Computed values

HfSiC2 [R3m] by DFT (r2SCAN) (remark: doubtful) → hole effective mass mh* harmonically averaged over directions 1.374 m_e
MgZn3O4 [P3m1], -0.8% uniaxial strain along [1-100] by WC → hole effective mass mh* harmonically averaged over directions 0.661 m_e
Sc2InAlN4 [Cm], at 10 GPa by RPBE → hole effective mass mh* harmonically averaged over directions 0.539 m_e
SnTiSi2O8 [Pmmm] by mBJ → hole effective mass mh* harmonically averaged over directions 2.104 m_e